Computed values

When Cs2P2V (#72) is calculated with r2SCAN meta-GGA (remark: the magnetic order is undecided), the net moment is 0.20 μB per atom. We ran r2SCAN meta-GGA on CrNi (#123) and found that its net moment is 0.10 μB per atom. We ran r²SCAN+U+rVV10 on CrF2 (#148) and found that its net moment is 0.00 μB per atom. When Os9Cu (P-6m2) is calculated with DFT (PBE), the net moment is 0.00 μB per atom. We ran r²SCAN+rVV10 on Ba2O3Rb2 (#12) and found that its net moment is 0.00 μB per atom. We ran DFT (PBE) on Ca2Er2Mg3 (I4/mmm) (remark: 4f moments left out) and found that its net moment is 0.00 μB per atom. We ran r2SCAN meta-GGA on CuInMnPd (#216) and found that its net moment is 1.07 μB per atom. When Fe2Ga7N9 (P31m) is calculated with r²SCAN+rVV10, the net moment is 0.00 μB per atom. When CaFe2S4 (Pmna) is calculated with r2SCAN meta-GGA, the net moment is 0.00 μB per atom. When PdTa2S6 (C2/m) is calculated with r2SCAN meta-GGA, the net moment is 0.00 μB per atom. We ran r²SCAN+U on CrFe3O6 (#155) (remark: the magnetic order is undecided) and found that its net moment is 0.40 μB per atom. We ran DFT (PBE) on SmZn4 (C2/m) (remark: 4f moments left out) and found that its net moment is 0.00 μB per atom. We ran DFT (PBE) on GdCd4O(BO3)3 (Cm) and found that its net moment is 0.00 μB per atom. We ran r2SCAN meta-GGA on IrSSi (#14) and found that its net moment is 0.00 μB per atom. When Cr2GaO8W (#44) is calculated with r²SCAN+U (remark: the magnetic order is undecided), the net moment is 0.42 μB per atom. When Cu3F12K2Si (#224) is calculated with r²SCAN+rVV10, the net moment is 0.00 μB per atom. When Ir4MnSnZn2 (#123) is calculated with r2SCAN meta-GGA, the net moment is 0.00 μB per atom. We ran r2SCAN meta-GGA on BiHSr2 (#123) and found that its net moment is 0.00 μB per atom. When CuF9Rb7 (#123) is calculated with r2SCAN meta-GGA (remark: the magnetic order is undecided), the net moment is 0.06 μB per atom. We ran r²SCAN+rVV10 on AgIrS6Sn2 (#12) and found that its net moment is 0.00 μB per atom. We ran r²SCAN+U on CaNi3O4 (Pm-3n) and found that its net moment is 0.00 μB per atom. When B2Li2O (#166) is calculated with DFT (PBE), the net moment is 0.00 μB per atom. We ran r²SCAN+U on F7MnP (#74) and found that its net moment is 0.00 μB per atom. We ran r2SCAN meta-GGA on Nb3PS3 (#176) and found that its net moment is 0.00 μB per atom.